With r²SCAN, we obtain for cubic CsEuCl3 a net moment of 1.4 μB/atom. Calculations on NaNi2S2 (P-3m1) with r²SCAN yield a net moment of 0.0 μB/atom. With r²SCAN, we obtain for Ir2P2SeS (P21) a net moment of 0.0 μB/atom. With r2SCAN+rVV10, we obtain for pilsenite (Bi4Te3) a net moment of 0.0 μB/atom. With r²SCAN, we obtain for KIF6 (R3) a net moment of 0.0 μB/atom. With PBE, we obtain for BaPO3 (P21/c) a net moment of 0.0 μB/atom. Calculations on monoclinic KClO3 (P21/m) with HSE06+D3 yield a net moment of 0.0 μB/atom. With r2SCAN+U, we obtain for Cs2CuMoF6 (Fm-3m) a net moment of 0.0 μB/atom. With r²SCAN, we obtain for Nb7N12 (P-6) a net moment of 0.0 μB/atom. With r2SCAN+U, we obtain for Mn3O4 (I41/amd) a net moment of 0.0 μB/atom. Experiment gives Mn3O4 (I41/amd) a saturation moment per atom of 0.264 μB (body-centred tetragonal, 0 K). Calculations on MnF3 (I41/a) with r2SCAN+U yield a net moment of 1.0 μB/atom. With r²SCAN, we obtain for BaCu2SiP3 (P42/mmc) a net moment of 0.0 μB/atom.